Sr3CaRu2O9 (P21/c), Zr substituting for Sr (site 3 of 3), 1 in 12 by HSE (remark: not the ground state) -> calculated largest eigenvalue gap in the neighborhood of the Fermi level 0.418 eV, calculated electronic gap between occupied and empty levels 0.000 eV, total magnetization of the cell 22 Bohr magnetons, largest atomic spin magnetic moment 2.072 Bohr magnetons
CuRb4CsSb2 (R-3m) by HSE -> heat of formation -0.4 eV/atom
Au3RhIr3La8 (R-3m) by r²SCAN -> mean density of states in a window of roughly ±0.4 eV centred on EF 0.586 states/eV per atom
Zn4CdSSe4 (I-4m2), neutral native S interstitial, 30-atom cell, chemical potentials of the pure elements by r²SCAN -> E_form 1.5 eV
MnTaTi (I4mm) by PET-OMat-S (machine-learned potential) -> atomic volume 15 A^3/atom
SnAuYCa (F-43m), (110) surface, d_slab = 5.2 Å by optB88-vdW -> electron affinity 3.3 eV
SnCaK2O4 (P2/m), neutral Ca-on-Sn antisite defect, periodic cell with 32 atoms by r²SCAN -> mean radial displacement of the defect's first coordination shell (positive outward) 0.223 Å, maximum change in position of a host atom 0.277 Å
Bi4MgO8 (P-1), F dopant on an O site (next to 3 Bi), 1 of 16 replaced by HSE -> calculated electronic gap between occupied and empty levels 0.800 eV, total magnetization of the cell 1 Bohr magnetons, largest atomic spin magnetic moment 0.192 Bohr magnetons
ZnNaK2F6 (Fm-3m) by r²SCAN -> mean density of states in a window of roughly ±0.2 eV centred on EF 0.843 states/eV per atom
WSSe (Pnnm), sheet, 3-layer by mTASK -> ionization potential 5.0 eV
ordered W1.5Mo1.5Al (R32), (10-10) surface, d_slab = 4.0 Å by DFT-LDA (remark: doubtful: it includes the strain energy of another functional's geometry) -> surface energy 3.2 J m-2
IrPTe (Pmn21) by r²SCAN -> me* 0.46 m_0
AlLiRb2H6 (Fm-3m), (110) surface, d_slab = 11.3 Å by TM -> electron affinity 2.0 eV
Y2SiSe (R-3m), (11-20) surface, 10.1 Å film by mBEEF -> work function Φ 3.8 eV
AgScSe2 (P-3m1) by SCAN+rVV10 -> atomic volume 21 A^3/atom
AlAuCaGe (R3m) by rev-vdW-DF2 -> mean density of states in a window of roughly ±0.4 eV centred on EF 0.309 states/eV per atom
zircon-type praseodymium chromate(V), (110) surface, d_slab = 5.1 Å by PET-OMat-S (machine-learned potential) -> surface energy 0.6 J m-2
Fe2BiSb3F16 (Cm) by r²SCAN -> net spin moment 0.4 μB per atom
Pb3SSe2 (P21/m), (010) surface, d_slab = 6.4 Å by HSE -> ionization potential 4.9 eV
Ga3Rh2Sr2 (C2/m) by r²SCAN -> lattice parameter a 11.10 Å, cell parameter along the b axis 3.994 Å, c 7.651 Å
CsClF (I4/mmm) by r²SCAN -> atomic volume 29 A^3/atom
WTi2Cr2C5 (R-3m), vanadium dopant on a W site, 1 of 4 replaced by GGA-PBEsol -> mean density of states in a window of roughly ±0.4 eV centred on EF 0.518 states/eV per atom, spin polarization P close to the Fermi level 19.71 %, total magnetization of the cell 8.419 Bohr magnetons, largest atomic spin magnetic moment 1.053 Bohr magnetons
ScFe3 (R-3m), neutral Fe-on-Sc antisite (20-fold site), 36-atom cell, Fe-rich by GGA-PBEsol -> E_form 1.9 eV
Mg6CuGaO8 (P4/mmm), neutral Mg vacancy (site 1 of 3), 32-atom cell by r²SCAN -> mean density of states in a window of roughly ±0.4 eV centred on EF 0.102 states/eV per atom
Nb2PdTe6 (C2/m) by r²SCAN-L -> mean density of states in a window of roughly ±0.4 eV centred on EF 0.334 states/eV per atom
CaSrNI (R-3m), (11-20) surface, d_slab = 5.8 Å by PBEsol+D3(BJ) -> calculated smallest direct gap 0.580 eV
L10 IrV, (101) surface, d_slab = 13.1 Å by MS-PBEl (remark: doubtful: it includes the strain energy of another functional's geometry) -> surface energy 2.5 J m-2
Co2CaSi2, (100) film, t ≈ 10 Å, outermost Co atoms replaced with Zn by DFT-LDA -> work function Φ 4.0 eV
NiPd2Co5 (R3m), Cu dopant on a Co site (site 4 of 5), with 20% copper by r²SCAN -> mean density of states in a window of roughly ±0.4 eV centred on EF 0.882 states/eV per atom, spin polarization P close to the Fermi level -66.60 %, total magnetization of the cell 8.873 Bohr magnetons, largest atomic spin magnetic moment 2.057 Bohr magnetons
SnGe2 (I41/amd), (001) surface, H-terminated 18.0 Å slab by HISS (remark: doubtful: this k-mesh is coarse for a metal) -> electron affinity 4.0 eV
W3Mo3Cr2N8 (P3m1), Sb substituting for Mo (site 3 of 3), 11.1% Sb by GGA-PBEsol (remark: doubtful: a label or description may not fit the structure that was computed) -> average nearest-neighbor distance at the 6-coordinate dopant site 2.722 Å
NiSiSe (Pca21), (010) surface, 11.4 Å film by DFT-LDA -> electron affinity 5.3 eV